First-principles data

Crystal & Symmetry & Case & Method & Remark & Result \\
\hline
marcasite-type nickel diselenide & - & - & r²SCAN & - & density of states within about 0.2 eV of the Fermi level 0.595 states/eV per atom \\
In2BiS & Fddd, No. 70 & - & BEEF-vdW & - & density of states within about 0.4 eV of the Fermi level 0.322 states/eV per atom \\
Li8Be4Sn3Ge & P-43m, No. 215 & - & r²SCAN & doubtful: the gap is so narrow that the bands may be inverted & hole mass (harmonic mean over directions) 0.091 m_e \\
TaMoS3Se & Cm, No. 8 & - & rVV10 & without LO-TO splitting & highest zone-center phonon 373 cm-1 \\
Pb5SnS2Te4 & Pm, No. 6 & Bi incorporated on the Pb sublattice (site 3 of 5), 1-in-10 replacement & GGA-PBEsol & - & substitution energy 0.78 eV \\
A15 Ta3Au & Pm-3n, No. 223 & vanadium incorporated on the Au sublattice, 25% V doping & HSE & - & density of states within about 0.4 eV of the Fermi level 0.530 states/eV per atom \\
In5Al3PSb7 & Pm, No. 6 & - & r²SCAN & - & lattice constant a 7.756 Å; lattice constant b 4.461 Å; lattice constant c 14.85 Å \\
Ti3AlC & R-3m, No. 166 & Br incorporated on the C sublattice, 1-in-7 replacement & r²SCAN & - & density of states within about 0.4 eV of the Fermi level 0.795 states/eV per atom \\
HfFe5 & F-43m, No. 216 & Ni incorporated on the Fe sublattice (16-fold site), 1-in-20 replacement & HSE & - & density of states within about 0.4 eV of the Fermi level 0.371 states/eV per atom; spin polarisation near the Fermi level -9.48 %; net spin moment of the cell 49.96 μB; largest spin moment on one atom 3.253 μB \\
ZrAgZn2 & Fm-3m, No. 225 & Mg incorporated on the Zn sublattice, 1-in-16 replacement & TM & doubtful: it includes the strain energy of another functional's geometry & substitution energy 0.58 eV \\
CuGa2Te4 & - & (101) film, thickness ≈ 10 Å, indices referred to the ordered cell & HSE & - & calculated band gap 0.00 eV \\
Rh14CuAl & P4/mmm, No. 123 & neutral antisite Al on the Rh sublattice (site 3 of 5), 32-atom cell, chemical potentials of the pure elements & GGA-PBEsol & - & formation energy -1.62 eV \\
CsLiHgTe2 & I-4m2, No. 119 & Sb incorporated on the Hg sublattice, 1-in-5 replacement & BLYP & doubtful: it includes the strain energy of another functional's geometry & substitution energy 1.70 eV \\
Ni2CuAl5 & P2, No. 3 & - & EAM (force field) & - & volume 14.9 Å³/atom \\
VMnS4 & P-1, No. 2 & - & rVV10 & doubtful & magnetic moment 0.31 μB/atom \\
HfTiRh2Si2 & Pmn21, No. 31 & - & vdW-DF-cx & - & calculated band gap 0.00 eV \\
inverse Heusler Mn2CoSb & - & neutral vacant Sb site, 32-atom simulation cell & PBEsol+DMFT & - & largest lasting moment of a d shell in the paramagnet 3.496 μB; largest instantaneous moment of a d shell 3.639 μB \\
Hf5Co2Sb & Fmmm, No. 69 & neutral vacant Sb site, 32-atom cell, chemical potentials of the pure elements & vdW-DF2 & doubtful: it includes the strain energy of another functional's geometry & formation energy 2.60 eV \\
Hf2Ir5Pt & Pbam & neutral H interstitial, 32-atom cell & MS-PBEl & - & density of states within about 0.4 eV of the Fermi level 0.521 states/eV per atom \\
RbTiSe2 & - & (001) film, about 8 Å thick (on the ordered crystal's own axes), with Te for the outermost Se & GGA-PBEsol & - & largest spin moment on one atom 0.822 μB \\
MgAg2AsS4 & I-4, No. 82 & - & r²SCAN & - & lattice constant a 5.818 Å; lattice constant c 10.93 Å \\
Fe3PtPd2(110) slab & Pmmm, No. 47 & 6.5 Å thick film & r²SCAN & - & density of states within about 0.2 eV of the Fermi level 0.671 states/eV per atom; largest spin moment on one atom 3.290 μB \\
Y3Sc7 & - & (100) film, approximately 8 Å thick, {110} in cubic notation, with hafnium replacing the outermost scandium & GGA-PBEsol & - & density of states within about 0.2 eV of the Fermi level 1.726 states/eV per atom \\
NbWTe4 & Cm, No. 8 & sheet, 2-layer stack & r²SCAN+D3(BJ) & - & density of states within about 0.2 eV of the Fermi level 0.493 states/eV per atom \\